Calculated properties

We ran HSE06 (on a learned potential's structures, which DFT didn't relax again where its forces were small, with any size correction from that potential's own relaxations, and in HSE06's lattice) on La4N3S [R-3m] (ion: Cu, by: interstitial, directions: 1) and found that its copper interstitial migration energy along the most favorable pathway (HSE06) is 0.726 eV. We ran HSE06 (on a learned potential's structures, which DFT didn't relax again where its forces were small, with any size correction from that potential's own relaxations, and in HSE06's lattice) on ZnSiO3 (zinc metasilicate) [Cmme] and found that its copper interstitial migration energy along the most favorable pathway (HSE06) is 0.169 eV. We ran HSE06 (on a learned potential's structures, which DFT didn't relax again where its forces were small, with any size correction from that potential's own relaxations, and in HSE06's lattice) on rhombohedral lanthanum tungsten nitride and found that its copper interstitial migration energy along the most favorable pathway (HSE06) is 1.147 eV. We ran a search for hops corrected in HSE06 (with a learned potential, which alone relaxed some or all structures) on mullite-type Bi2Ga4O9 (remark: here with no correction for the supercell's size) and found that its copper interstitial migration energy along the most favorable pathway (HSE06) is 0.937 eV. When Y2ZrO5 [Pnma] (ion: Cu, by: interstitial, directions: 1) is calculated with a search for hops corrected in HSE06 (with a learned potential, which alone relaxed some or all structures), the copper interstitial migration energy along the most favorable pathway (HSE06) is 2.179 eV. We ran a search for hops corrected in HSE06 (with a learned potential, which alone relaxed some or all structures) on Ba3(BO3)As [P63/mmc] (ion: Cu, by: interstitial, directions: 1) and found that its copper interstitial migration energy along the most favorable pathway (HSE06) is 0.08 eV. When Ba2Sc2O5 [Pbam] is calculated with HSE06 (on a learned potential's structures, which DFT didn't relax again where its forces were small, with any size correction from that potential's own relaxations, and in HSE06's lattice), the copper interstitial migration energy along the most favorable pathway (HSE06) is 1.584 eV. When olivine-type CaYGaO4 is calculated with a search for hops corrected in HSE06 (with a learned potential, which alone relaxed some or all structures), the copper interstitial migration energy along the most favorable pathway (HSE06) is 0.762 eV. When HfSnO4 [Cmmm] is calculated with HSE06 (on a learned potential's structures, which DFT didn't relax again where its forces were small, with any size correction from that potential's own relaxations, and in HSE06's lattice), the copper interstitial migration energy along the most favorable pathway (HSE06) is 0.123 eV. We ran a search for hops corrected in HSE06 (with a learned potential, which alone relaxed some or all structures) on CaSnO3 (calcium tin oxide) [R-3] (ion: Cu, by: interstitial, directions: 1) and found that its copper interstitial migration energy along the most favorable pathway (HSE06) is 1.811 eV. We ran HSE06 (on a learned potential's structures, which DFT didn't relax again where its forces were small, with any size correction from that potential's own relaxations, and in HSE06's lattice) on ZnV2O6 (zinc metavanadate) [C2/m] (remark: here with no correction for the supercell's size) and found that its copper interstitial migration energy along the most favorable pathway (HSE06) is 0.355 eV. We ran HSE06 (on a learned potential's structures, which DFT didn't relax again where its forces were small, with any size correction from that potential's own relaxations, and in HSE06's lattice) on calcite-type vanadium borate and found that its copper interstitial migration energy along the most favorable pathway (HSE06) is 0.639 eV. When Mg2VO3 [I4/mmm] (ion: Cu, by: interstitial, directions: 1) is calculated with HSE06 (on a learned potential's structures, which DFT didn't relax again where its forces were small, with any size correction from that potential's own relaxations, and in HSE06's lattice), the copper interstitial migration energy along the most favorable pathway (HSE06) is 0.237 eV. We ran a search for hops corrected in HSE06 (with a learned potential, which alone relaxed some or all structures) on AlAsO3 [R-3] and found that its copper interstitial migration energy along the most favorable pathway (HSE06) is 0.913 eV. We ran a search for hops corrected in HSE06 (with a learned potential, which alone relaxed some or all structures) on Co3Ga4(PO4)6 [P-1] (ion: Cu, by: interstitial, directions: 1) and found that its copper interstitial migration energy along the most favorable pathway (HSE06) is 1.848 eV.